Calculated properties

scission of surface-bound Al(CH3)3Cl into surface-bound Al(CH3)2Cl and CH3 on Ru(0001); harmonic transition-state theory on rev-vdW-DF2 (remark: this method missed its lab check on barriers); lg(k_rev/s⁻¹) at 300 °C, site-normalised, unit coverages 12.3
N2H4* + F* → NH2NH* + HF* on Mo(321) predosed to 10.8 F per nm², simulation cell of 1.11 nm² in the surface plane; harmonic transition-state theory on optB88-vdW//rev-vdW-DF2 (remark: the same calculation in rev-vdW-DF2 missed its lab check on clean surfaces' barriers); lg(k_rev/s⁻¹) at 300 °C, site-normalised, unit coverages 7.6
SiHCl3(ads) → SiHCl2(ads) + Cl(ads) on Si-terminated Mo3Si(110), N(CH3)2-precovered at 3.7 nm⁻², simulation cell of 1.35 nm² in the surface plane; harmonic transition-state theory on r2SCAN+rVV10//rev-vdW-DF2 (remark: the same calculation in rev-vdW-DF2 missed its lab check on clean surfaces' barriers; the layer rearranges into a higher form than its reference, and a lower one may exist; the barrier may be too high, as the path starts above the reactants' lowest state; the search may have missed a lower arrangement of the layer; a lower path may have been missed; DFT didn't follow the whole path); lg(k_rev/s⁻¹) at 300 °C, site-normalised, unit coverages -5.1
the reaction H2* → 2 H* on Rh(211) precovered with 2.2 hfac per nm², 1.78 nm² cell, hfac: hexafluoroacetylacetonate; harmonic transition-state theory on r2SCAN+rVV10//rev-vdW-DF2 (remark: the same calculation in rev-vdW-DF2 missed its lab check on clean surfaces' barriers; the layer rearranges into a lower form than its reference; the search may have missed a lower arrangement of the layer; the slab's lower magnetic state isn't used); lg(k_rev/s⁻¹) at 300 °C, site-normalised, unit coverages 7.7
AlH(CH3)2* → AlH(CH3)* + CH3* on Al-terminated Al3Ta(110) with 8.6 CH3O nm⁻² preadsorbed, simulation cell of 1.4 nm² in the surface plane; harmonic transition-state theory on optB88-vdW//rev-vdW-DF2 (remark: the same calculation in rev-vdW-DF2 missed its lab check on clean surfaces' barriers; the surface itself rearranges; the layer rearranges into a lower form than its reference; an adsorbed state may be short-lived; the layer rearranges into a higher form than its reference, and a lower one may exist; the layer has a lower arrangement that the search missed; only an estimate, as no saddle converged); lg(k_rev/s⁻¹) at 300 °C, site-normalised, unit coverages 2.1
fragmentation of surface-bound MoN(PF3)2 into surface-bound MoN(PF3) and PF3 on the (001) face of beta-Mo2N terminated by molybdenum and nitrogen; harmonic transition-state theory on RPBE//rev-vdW-DF2 (remark: a ligand is bound by another atom than usual; the barrier may be too low, as DFT didn't follow the whole path; an earlier saddle may be higher); lg(k_rev/s⁻¹) at 300 °C, site-normalised, unit coverages 4.9
reaction Hf(MeCp)2N* + H* → Hf(MeCp)N* + MeCpH* on Hf/N-terminated HfN(100), MeCpH: 1-methylcyclopentadiene; harmonic transition-state theory on RPBE//rev-vdW-DF2 (remark: the saddle is only one stage's, and another may be higher; the barrier may be far too high, as the path may not begin at the reactant's lowest pose; DFT didn't follow the whole path); lg(k_rev/s⁻¹) at 300 °C, site-normalised, unit coverages 3.1
the reaction OH* → H* + O* on Si-terminated tetragonal WSi2(112) precovered with 14.5 O per nm², 1.24 nm² cell; harmonic transition-state theory on r2SCAN+rVV10//rev-vdW-DF2 (remark: the same calculation in rev-vdW-DF2 missed its lab check on clean surfaces' barriers; the surface itself rearranges; the layer rearranges into a lower form than its reference; the layer rearranges into a higher form than its reference, and a lower one may exist; the layer has a lower arrangement that the search missed; may include a further rebuilding of the surface); lg(k_rev/s⁻¹) at 300 °C, site-normalised, unit coverages -6.4
the reaction Si3H8* → SiH3SiH2SiH2* + H* on Co/Si-terminated CoSi(100) precovered with 1.3 iPr-amd per nm², 1.56 nm² cell, iPr-amd: N,N'-diisopropylacetamidinate; harmonic transition-state theory on r2SCAN+rVV10//rev-vdW-DF2 (remark: the same calculation in rev-vdW-DF2 missed its lab check on clean surfaces' barriers; no saddle, as the path falls straight to the products; the slab's lower magnetic state isn't used); lg(k_rev/s⁻¹) at 300 °C, site-normalised, unit coverages 10.8; common logarithm of the reaction probability per surface collision from the gas phase at 300 °C, layer blocking not included 0.0
reaction Si2H6* → SiH3SiH2* + H* on Si-terminated IrSi(011) (axes b < a < c) precovered with 2.5 CH2CHCH2 per nm², simulation cell of 1.57 nm² in the surface plane; harmonic transition-state theory on RPBE//rev-vdW-DF2 (remark: the saddle has no imaginary mode on a rigid slab; the saddle is mainly another motion than the bond's breaking); lg(k_rev/s⁻¹) at 300 °C, site-normalised, unit coverages -1.6; common logarithm of the reaction probability per surface collision from the gas phase at 300 °C, layer blocking not included -10.4
surface reaction SiH3Cl_ad → SiH3_ad + Cl_ad on Si-terminated TaSi2(10-12) in the presence of 6.5 coadsorbed I per nm², simulation cell of 1.53 nm² in the surface plane; harmonic transition-state theory on rev-vdW-DF2 (remark: this method missed its lab check on clean surfaces' barriers; the surface itself rearranges; the layer rearranges into a higher form than its reference, and a lower one may exist; an adsorbed state may be short-lived; the barrier may be far too high, as the path may not begin at the reactant's lowest pose; the search may have missed a lower arrangement of the layer); lg(k_rev/s⁻¹) at 300 °C, site-normalised, unit coverages 6.4
the reaction SiCl2* → SiCl* + Cl* on Si-terminated CoSi2(111) precovered with 10.8 O per nm², 1.12 nm² cell; harmonic transition-state theory on RPBE//rev-vdW-DF2 (remark: the surface itself rearranges; the layer rearranges into a lower form than its reference; an adsorbed state may be short-lived; the layer has a lower arrangement that the search missed; may include a further rebuilding of the surface; only an estimate, as no saddle converged; may be too fast, as any rise to the separated fragments isn't counted); lg(k_rev/s⁻¹) at 300 °C, site-normalised, unit coverages 1.2